r2SCAN+rVV10 gives the reaction C4H7O2* + H* → C3H8 + CO2* at a full inhibitor layer of butanoic acid (bound by nPrCOOH + OH* → C4H7O2* + H2O; 3.4 per nm²) on non-crystalline SiO2 with 4.1 surface OH groups per square nanometer (supercell area of 1.45 nm²) (remark: this method missed its lab check on layers' densities and losses; a higher saddle may lie on the way; one patch of a glass that a learned potential made; the slab has a lower form) an activation energy (E_act) of 3.54 eV.

HSE06-D3(BJ)//r2SCAN+rVV10 with a ωB97M-V cluster correction gives the etch step (*Si)(*SiH)2SiF + HF(g) + NH3(g) → (*Si)(*SiH)SiF2 + *SiH2 + NH3(g) (HF breaking the Si-Si chain bond, with NH3 as the proton's relay) on Si(110) surface with each topmost Si atom bonded to one H atom (in-plane cell area of 1.25 nm²) (remark: r2SCAN+rVV10 missed its lab check on barriers) an activation barrier relative to the adsorbed reactants of 1.49 eV, a transition state energy ETS referenced to the free reactants of 0.60 eV and an Ea,rev (from adsorbed products) of 1.28 eV.